m-HfO2, Br_O center, 3-coordinate O site, mean O–Hf bond length 2.08 Å, spin-only moments 0 μB (charge +5) and 1 μB (charge +4); HISS (remark: it has rearranged away from the named sites; a lower electronic state was found; one charge is never the lowest (negative U); an unsure charge correction; such values missed their lab check); 0 K emission peak width (FWHM) for capture of a CBM electron by the +5 charge state 0.74 eV